Simulation summary

Q: What does HSE06 on r²SCAN geometries give for In dopant on the Si lattice site at the positive (interstitial) Frank partial in Si in Fd$\bar{3}$m, no. 227 (Burgers vector 1/3⟨111⟩, line along ⟨110⟩, fault plane (111), core structure: 5/7 ring, with every atom fourfold, one defect per 15.4 Å of line) (remark: the same calculation in r2SCAN missed its lab check)?
A: The binding energy to the dislocation (positive if they attract, charge -1) is 1.03 eV and the binding energy to the dislocation (positive if they attract, charge 0) is 1.42 eV.

Q: What does HSE06 on r²SCAN geometries give for zinc on the gallium sublattice at the As-core 30° Shockley partial dislocation in GaAs in F$\bar{4}$3m, no. 216 (Burgers vector 1/6⟨112⟩, line along ⟨110⟩, glide plane (111), core structure: glide set, with its core atoms paired along the line, one defect per 16.0 Å of line) (remark: the same calculation in r2SCAN missed its lab check in Si; includes the potential of a charged line, which depends on the cell)?
A: The binding energy to the dislocation (positive if they attract, charge -1) is 0.38 eV.

Task: estimate the RPBE on PBEsol geometries result for Mo-site Au impurity at the edge dislocation (b = 1/2⟨111⟩) in Mo in Im$\bar{3}$m, no. 229 (Burgers vector 1/2⟨111⟩, line along ⟨112⟩, glide plane (110), one defect per 7.7 Å of line) (remark: the same calculation in r2SCAN missed its lab check in other metals).
Answer: binding energy to the dislocation (positive if they attract) 1.08 eV

Q: What does r2SCAN give for substitutional F on the C site at the Si core of the basal 30° Shockley partial dislocation in SiC in P6$_3$mc, no. 186 (4H polytype, Burgers vector 1/3⟨1-100⟩, line along ⟨11-20⟩, glide plane (0001), core structure: glide set, with its core atoms paired along the line, one defect per 12.3 Å of line) (remark: this method missed its lab check in Si)?
A: The binding energy to the dislocation (positive if they attract, charge +1) is 1.82 eV, the binding energy to the dislocation (positive if they attract, charge 0) is 2.07 eV and the binding energy to the dislocation (positive if they attract, charge -1) is 2.90 eV.